At the HISS+SOC level, a sheet of WTe2 [P-6m2] (1 layer) shows a theoretical direct band gap of 1.067 eV.

At the PBEsol level, Cs2AgAs [Cmcm] shows a formation energy per atom of -0.37 eV/atom.

At the LDA level, scandium-site strontium in AlB2-type scandium diboride (1 out of 8) (remark: doubtful: it includes the strain energy of another functional's geometry) shows an energy of substitution of 4.83 eV.

According to PBEsol+DMFT, Ti2TaGe6 [C222] has a maximum PM-phase persistent d-shell moment of 0.062 μB, a maximum equal-time d-shell moment of 1.632 μB and a quasiparticle mass enhancement 1/Z of 1.084.

According to HSE12s, V2CGe (11-20) [R3m] (5.9 Å slab) has an electron work function of 3.93 eV.

At the PBEsol level, the (001) surface of YFeF6 [Fm-3m] (4.1 Å film) shows a largest local magnetic moment (spin contribution) of 3.902 μB.

At the r2SCAN level, a neutral vacant titanium site in TiTaGe [I4/mmm] (30-site supercell) shows a mean radial displacement of the defect's first coordination shell (positive outward) of -0.013 Å and a largest displacement magnitude among host-lattice atoms of 0.035 Å.

According to optB88-vdW, the (11-20) surface of HgAsP [R3m] (5.2 Å film) has an electron affinity of 3.98 eV.

At the PBEsol level, cadmium-site zinc (site 4 of 6) in MgCd6SeTe6 [R3m] (5.56% Zn doping) shows a theoretical largest energy gap near the Fermi level of 0.715 eV and a theoretical energy gap between occupied and unoccupied states of 0.715 eV.

At the r2SCAN level, vanadium-site manganese in Ta2NbVN4 [P-6m2] (1 out of 4) (remark: doubtful: the moment doesn't fit the electron count, so bands are partly filled on this k-mesh) shows a theoretical energy gap between occupied and unoccupied states of 0.000 eV.

According to PBEsol, TlPS3 (110) [Immm] (5.1 Å slab) has a surface energy per unit area of 0.07 J/m².

At the HSE06 level, Cs2RbI3 (100) [Immm] (8.0 Å slab) shows a theoretical direct band gap of 4.098 eV.

At the PBE0 level, Pb5Sn3Te8 [Cmmm] shows a theoretical largest energy gap near the Fermi level of 0.953 eV and a theoretical energy gap between occupied and unoccupied states of 0.953 eV.

According to r2SCAN+SOC, Ti2NSb (10-10) [P63/mmc] (13.9 Å slab) has an electron work function of 3.48 eV.

According to optB88-vdW, a neutral vacant tin site in BaCaSn2O6 [Pmn21] (supercell size: 40 atoms, reference: pure elements) (remark: doubtful: it includes the strain energy of another functional's geometry) has a ΔEf of 9.63 eV.

At the PBEsol level, HfZr2TiO8 [C222] shows a volume of 13.4 Å3/atom.

According to r2SCAN, a neutral vacant aluminum site (next to 8 Al, 1 Mo, 1 Ti and 2 W) in TiWMoAl9 [Fmm2] (supercell size: 36 atoms, reference: pure elements) has a ΔEf of 0.89 eV.

According to r2SCAN+rVV10, Hg substituting for As (site 1 of 2) in monoclinic As2Se3 [P21/c] (1 in 16) has an energy of substitution of 1.11 eV.

According to HSE06, RbAu2PSe4 (001) [I222] (13.1 Å slab) has a theoretical energy band gap of 2.59 eV.

According to r2SCAN, the (001) surface of Co2Ni [I41/amd] (10.3 Å film) has an average nearest-neighbor distance ⟨dNN⟩ of 2.433 Å, a z_max − z_min of the slab's atomic positions of 8.525 Å and a shortest nearest-neighbor distance of 2.421 Å.

According to r2SCAN, Ta3Al2 (100) [P4/mbm] (17.3 Å slab) has an electron work function of 4.31 eV.

According to HSE06, Rh4Zn3Sb [I4/mmm] (remark: doubtful: it includes the strain energy of another functional's geometry) has a formation energy per atom of -0.68 eV/atom.

At the N12 level, WSb2S (110) [C2/m] (12.5 Å slab) shows an electron affinity of 4.20 eV.

According to PBEsol, HfTiAsP (11-20) [P-3m1] (5.4 Å slab) has an average nearest-neighbor distance ⟨dNN⟩ of 2.421 Å, a z_max − z_min of the slab's atomic positions of 3.974 Å and a shortest nearest-neighbor distance of 2.298 Å.

At the r2SCAN level, a neutral In vacancy (site 3 of 5) in In5GaP6 [P3m1] (36-atom cell) shows a mean radial displacement of the defect's first coordination shell (positive outward) of -0.161 Å and a largest displacement magnitude among host-lattice atoms of 0.243 Å.

At the SOGGA level, Heusler Co2MnGa [Fm-3m] shows a N(E) within ~0.4 eV of EF of 0.754 states/eV per atom, a spin polarisation in the vicinity of the Fermi level of 53.40 % and a largest local magnetic moment (spin contribution) of 2.702 μB. In the lab, Co2MnGa (Fm-3m) shows an ordered moment of 3 μB (L21, for Mn).

At the LDA level, selenium-site antimony in 2H-tantalum diselenide (2.78% Sb doping) (remark: doubtful: the cells may differ in a second way, such as a distortion that only some of them made, so their differences needn't come from the stated change) shows a N(E) within ~0.4 eV of EF of 0.633 states/eV per atom.

At the r2SCAN level, KCNSe (010) [Pbcm] (16.7 Å slab) shows an ionization potential (IP) of 5.83 eV.

At the r2SCAN level, a neutral Se vacancy (site 2 of 4) in Mo3VSe8 [Pmm2] (24-atom cell) (remark: doubtful: the cells may be in different spin or electronic states, so their differences needn't come from the stated change) shows a N(E) within ~0.4 eV of EF of 0.235 states/eV per atom.

According to LDA, a nanosheet of CaBiBS4 [C2/m] (2-layer) has a cleaving energy of 0.34 J/m².

At the r2SCAN+D3(BJ) level, a neutral vacant indium site (site 6 of 7) in In7GaSe7S [Pm] (32-site supercell) shows a mean radial displacement of the defect's first coordination shell (positive outward) of -0.372 Å and a largest displacement magnitude among host-lattice atoms of 1.166 Å.

At the PBEsol level, tantalum-site lead (site 1 of 2) in TiTa2WN4 [P3m1] (1 out of 8) shows a N(E) within ~0.4 eV of EF of 0.313 states/eV per atom.